First-principles data

* rhombohedral Ti2Fe4Al3 in R-3m: DFT (PBEsol) average volume per atom 13.1 Å³/atom
* TiCo7 in P-6m2, (11-20) surface: DFT (r2SCAN) work function φ 4.26 eV
* triclinic Fe4Ti2O9 in P1: r2SCAN+U max. atomic moment 3.89 μ_B, magnetisation μ_0M 0.00 T, energy change from FM to the most stable non-FM ordering -125 meV per magnetic atom
* monoclinic Ni2O(SO4) in C2/m: r2SCAN+U (remark: not an altermagnet) degree of spin polarisation of a current flowing in the best direction 0.00 %, largest altermagnetic band splitting 0.00 eV, mean altermagnetic band splitting 0.000 eV
* AlGeSe3 in R-3: hybrid DFT (HSE06) calculated energy band gap 2.00 eV
* Ca4N2BrF in R-3m: DFT (r2SCAN) compression modulus 67 GPa
* orthorhombic CdCr2SeS3 in Imm2, (110) surface: DFT (r2SCAN) surface energy σ 0.70 J/m²
* cubic AlTi4Se4S4 in F-43m: hybrid DFT (HSE06) calculated energy band gap 1.09 eV
* Cu3Ga in P63/mmc: DFT (r2SCAN) compression modulus 150 GPa
* V3N2 in R-3c: DFT (r2SCAN) shear modulus 137 GPa, Young modulus 356 GPa
* orthorhombic Zr2CuSi in Pmn21: DFT (r2SCAN) average volume per atom 17.9 Å³/atom
* monoclinic Hf6N5 in C2/m, (131) surface: DFT (r2SCAN) surface energy σ 1.63 J/m²
* chalcopyrite silver gallium ditelluride: HSE06+D3 formation energy per atom -0.31 eV per atom [expt.: formation enthalpy = -0.3633 eV/atom]
* orthorhombic LaSiAs3 in Pna21: DFT (r2SCAN) shear modulus 37 GPa, Young modulus 92 GPa
* triclinic Ra2Cu2VF12 in P-1: r2SCAN+U average volume per atom 14.1 Å³/atom
* monoclinic AgGaSeS in Cc: DFT (r2SCAN) compression modulus 61 GPa
* antifluorite Rb2Te in Fm-3m: hybrid DFT (HSE06) calculated energy band gap 2.66 eV [expt.: Rb2Te (phase not stated): band gap = 3.3 eV]
* trigonal GdZnAlGe2 in P3m1, (10-11) surface: DFT (PBEsol) surface energy σ 0.75 J/m²
* orthorhombic Pt5Ga2Al in Pbam: DFT (r2SCAN) crystallographic density D_x 16.05 g/cm3, energy of cohesion 5.42 eV per atom, Fermi-level density of states 0.273 per eV per atom
* monoclinic Ba2V3O9 in P21: r2SCAN+U shear modulus 30.6 GPa, Young modulus 77 GPa
* monoclinic Sc6Sb5Se in C2/m: DFT (r2SCAN) density-of-states ratio g(E_F)/⟨g(E)⟩ (average taken on the emptier side) 1.08, emptier-side mean DOS ⟨N(E)⟩ 0.21 per eV per atom
* monoclinic Tl3S2 in Pm: r2SCAN+rVV10 crystallographic density D_x 7.76 g/cm3, energy above the convex hull of competing phases 19 meV per atom, energy of cohesion 3.01 eV per atom
* tetragonal NaSr2 in P4/nmm: DFT (r2SCAN) average volume per atom 50.2 Å³/atom
* monoclinic AgBiBr4 in P2/m: r2SCAN+rVV10 compression modulus 18 GPa
* monoclinic C4S2F12 in P21/c: DD-r2SCANH calculated energy band gap 8.72 eV
* tetragonal Cd4ZnS5 in I-4: hybrid DFT (HSE06) calculated smallest direct band-gap energy E_g,dir 2.32 eV, calculated electronic band gap E_g with SOC included 2.30 eV
* tetragonal Li2Sr2Nb3O10 in I4/mmm: PBEsol+DMFT at 600 K magnetic-ion share of the DMFT DOS at the gap edge where that share is smaller (0 if gapless or if a wide band sets the gap) 0.00 %
* rock-salt gallium mononitride: the RPA on a second structure type (on r2SCAN's orbitals) RPA total energy of the zinc blende (B3) polymorph relative to this phase -464 meV per atom
* cubic Mg3NF3 in Pm-3m: diffusion Monte Carlo on cohesion (with LDA's fixed nodes, against r2SCAN) ΔE_coh (DMC − DFT) -0.06 eV per atom
* ilmenite-type ZnTiO3 in R-3, (0001) surface: DFT (r2SCAN) surface energy σ 0.73 J/m²
* tetragonal CaPbTe2 in P4/mmm: r2SCAN+rVV10 net spin moment 0.00 Bohr magnetons per atom
* β-diboron trioxide in Cmc21: derived from the RPA on formation and cohesion (on r2SCAN's orbitals) E_form(RPA) normalised by the number of O atoms -4.30 eV